| crystal | case | theory | remark | mean Br-Cu ICOHP (added Br bonded to 3 Cu, in an hcp hollow) [eV] | mean Br-Cu bond order ICOBI (added Br bonded to 3 Cu, in an hcp hollow) |
|---|---|---|---|---|---|
| initially unpassivated copper (111) surface with bromine adsorbed to an areal density of 6.1 atoms/nm² | 0.66 nm² cell | r²SCAN+rVV10 | from a provisional projection | -1.16 | 0.18 |